DFT results

1. La8As5P (I-4): DFT-PBEsol formation energy from the elements -1.35 eV atom⁻¹
2. trigonal BaLaPd<sub>2</sub>P<sub>2</sub> (P-3m1, No. 164): DFT-PBEsol formation energy from the elements -1.19 eV atom⁻¹
3. Co5Pt3Ni6 (P3m1): r2SCAN+rVV10 (remark: doubtful: it includes the strain energy of another functional's geometry) formation energy from the elements 0.05 eV atom⁻¹
4. Sr2InGa3O8 (R-3m): DFT-HSE06 formation energy from the elements -2.05 eV atom⁻¹
5. monoclinic InAl<sub>4</sub>As<sub>2</sub>Sb<sub>3</sub> (Cm, No. 8): MS2 (remark: doubtful: it includes the strain energy of another functional's geometry) formation energy from the elements -0.30 eV atom⁻¹
6. Ca3Zn (Pnma): OFR2 (remark: doubtful: it includes the strain energy of another functional's geometry) formation energy from the elements -0.11 eV atom⁻¹
7. orthorhombic Nb<sub>5</sub>Al (Cmmm, No. 65): DFT-PBEsol formation energy from the elements -0.11 eV atom⁻¹
8. tetragonal Rh<sub>5</sub>NiAl<sub>4</sub> (P4/mmm, No. 123): DFT-r2SCAN formation energy from the elements -0.93 eV atom⁻¹
9. monoclinic Hf<sub>2</sub>Zr<sub>2</sub>S<sub>3</sub>O<sub>3</sub> (Cm, No. 8): MACE-MPA-0 (machine-learned potential) formation energy from the elements -2.28 eV atom⁻¹
10. tetragonal SnCdHg<sub>2</sub>Se<sub>4</sub> (I-42m, No. 121): WC (remark: doubtful: it includes the strain energy of another functional's geometry) formation energy from the elements -0.30 eV atom⁻¹
11. tetragonal Pb<sub>3</sub>PdO<sub>4</sub> (I4/mmm, No. 139): WC formation energy from the elements -0.82 eV atom⁻¹
12. Hf6Zr2N (Fm-3m): DFT-PBEsol formation energy from the elements -0.40 eV atom⁻¹